Simulation summary

1. gaseous Rh(cod)⁻, anion of: (1,5-cyclooctadiene)rhodium: ωB97M-V//ωB97X-D3(BJ) (remark: a ground state's spin is unsure) ground-state spin multiplicity (2S + 1) 1
2. gaseous RuH2(PF3)3⁺, rearranged, cation of: dihydridotris(trifluorophosphine)ruthenium: ωB97M-V//ωB97X-D3(BJ) ground-state spin multiplicity (2S + 1) 2
3. gaseous Mo(NtBu)Cl, name: (tert-butylimido)chloromolybdenum: ωB97M-V//ωB97X-D3(BJ) ground-state spin multiplicity (2S + 1) 4
4. gaseous Co(Me-amd)2, Me-amd: N,N'-dimethylacetamidinato: ωB97M-V//PBE0-D3(BJ) (remark: a ground state's spin is unsure) ground-state multiplicity 4